We ran HSE06 on Mn on Ga's site next to interstitial N in wurtzite GaN in P63mc (charge 0, spin 5/2, about C1 symmetry, nucleus: Ga with 4 N at 1.91 to 1.98 Å, 3.36 Å from the atom with the most spin) (remark: a state with opposed spins is lower; not HSE06's ground state; the isotropic part lacks core polarization) and found that its isotropic hf interaction constant a of ⁶⁹Ga is 30.2 MHz and its ⁶⁹Ga anisotropic hyperfine parameter b (A∥ = a + 2b) is 4.17 MHz.